Calculated properties

α-cristobalite SiO2(101) surface with 4.9 single silanol groups per nm², loss peak (mostly the Si-O stretch of O bonded to In and Si) in the infrared difference spectrum (after less before, reacting groups only, field normal to the surface, 20 cm-1 line width) of the step In-O-H* + HfCl4 → In-O-HfCl3* + HCl (earlier: InMe3 binds at O-H and loses Me as CH4, then H2O replaces the grafted group's Me with OH, releasing CH4 (twice)), slab model with a cell area of 1.6 nm² / r2SCAN+rVV10 (remark: not checked against measurements; the product may have lower forms) / loss of infrared intensity per cell, expressed as that of a single line of equal height: 150 km/mol